Q: What does r2SCAN+rVV10 give for C2O3F6 (P-1)?
A: The n-type DOS effective mass is 7.8 m_0, the electron effective density of states (Nc) at room temperature is 5.5e+20 per cm³, the energy separation between the two lowest conduction bands is 0.07 eV, the hole effective mass mh* is 32 m_0, the hole density-of-states effective mass is 22 m_0 and the effective density of states in the valence band at room temperature is 2.6e+21 per cm³.

Task: estimate the r2SCAN+rVV10 result for Rb2Ge2Se5 (C2/c).
Answer: n-type DOS effective mass 0.42 m_0, electron effective density of states (Nc) at room temperature 6.9e+18 per cm³, energy separation between the two lowest conduction bands 0.08 eV, hole effective mass mh* 2.1 m_0, hole density-of-states effective mass 4.4 m_0 and effective density of states in the valence band at room temperature 2.3e+20 per cm³

Task: estimate the r2SCAN+U result for ilmenite-type MnGeO3 (R-3, rhombohedral).
Answer: n-type DOS effective mass 0.32 m_0, electron effective density of states (Nc) at room temperature 4.6e+18 per cm³, energy separation to the next conduction band of the same spin 2.40 eV, hole effective mass mh* 3.7 m_0, hole density-of-states effective mass 6.8 m_0 and effective density of states in the valence band at room temperature 4.5e+20 per cm³

Task: estimate the r2SCAN+rVV10 result for C10H11BrO (P21, monoclinic).
Answer: n-type DOS effective mass 6.7 m_0, electron effective density of states (Nc) at room temperature 4.3e+20 per cm³, energy separation between the two lowest conduction bands 0.00 eV, hole effective mass mh* 4.7 m_0, hole density-of-states effective mass 6.7 m_0 and effective density of states in the valence band at room temperature 4.3e+20 per cm³

Task: estimate the r2SCAN+rVV10 result for Cs2Na2CeSe4 (C2/m, monoclinic).
Answer: n-type DOS effective mass 33 m_0, electron effective density of states (Nc) at room temperature 4.7e+21 per cm³, energy separation between the two lowest conduction bands 0.01 eV, hole effective mass mh* 2.4 m_0, hole density-of-states effective mass 2.5 m_0 and effective density of states in the valence band at room temperature 9.9e+19 per cm³

Q: What does r2SCAN+rVV10 give for Tl3Sc3PaS8 (R-3m)?
A: The n-type DOS effective mass is 2.0 m_0, the electron effective density of states (Nc) at room temperature is 7e+19 per cm³, the energy separation to the next conduction band of the same spin is 0.04 eV, the hole effective mass mh* is 17 m_0, the hole density-of-states effective mass is 11 m_0 and the effective density of states in the valence band at room temperature is 8.7e+20 per cm³.

Q: What does r2SCAN+rVV10 give for Cs2ThUS6 (Fm-3m)?
A: The n-type DOS effective mass is 34 m_0, the electron effective density of states (Nc) at room temperature is 5e+21 per cm³, the energy separation between the two lowest conduction bands is 0.13 eV, the hole effective mass mh* is 0.74 m_0, the hole density-of-states effective mass is 3.6 m_0 and the effective density of states in the valence band at room temperature is 1.7e+20 per cm³.

Q: What does r2SCAN+rVV10 give for Cs2ZrAs2 (Ibam)?
A: The n-type DOS effective mass is 2.3 m_0, the electron effective density of states (Nc) at room temperature is 8.6e+19 per cm³, the energy separation between the two lowest conduction bands is 0.01 eV, the hole effective mass mh* is 0.44 m_0, the hole density-of-states effective mass is 0.68 m_0 and the effective density of states in the valence band at room temperature is 1.4e+19 per cm³.

Task: estimate the r2SCAN+rVV10 result for Cu2HgI3Br (Cm, monoclinic).
Answer: n-type DOS effective mass 0.24 m_0, electron effective density of states (Nc) at room temperature 3e+18 per cm³, energy separation between the two lowest conduction bands 2.22 eV, hole effective mass mh* 1.1 m_0, hole density-of-states effective mass 1.7 m_0 and effective density of states in the valence band at room temperature 5.8e+19 per cm³

Task: estimate the r2SCAN+rVV10 result for Tl2PuCl6 (C2/m, monoclinic).
Answer: n-type DOS effective mass 7.7 m_0, electron effective density of states (Nc) at room temperature 5.4e+20 per cm³, energy separation to the next conduction band of the same spin 0.25 eV, absolute energy difference between the majority- and minority-spin conduction band edges 1.04 eV, hole effective mass mh* 11 m_0 and hole density-of-states effective mass 7.3 m_0

Task: estimate the DFT (r2SCAN) result for K2(OH)Cl (P21/m, monoclinic).
Answer: n-type DOS effective mass 0.47 m_0, electron effective density of states (Nc) at room temperature 8.2e+18 per cm³, energy separation between the two lowest conduction bands 1.71 eV, hole effective mass mh* 26 m_0, hole density-of-states effective mass 22 m_0 and effective density of states in the valence band at room temperature 2.5e+21 per cm³

Q: What does DFT (r2SCAN) give for MgGa2SnN4 (I-42m)?
A: The n-type DOS effective mass is 0.16 m_0, the electron effective density of states (Nc) at room temperature is 1.7e+18 per cm³, the energy separation between the two lowest conduction bands is 1.92 eV, the hole effective mass mh* is 1.2 m_0, the hole density-of-states effective mass is 2.9 m_0 and the effective density of states in the valence band at room temperature is 1.2e+20 per cm³.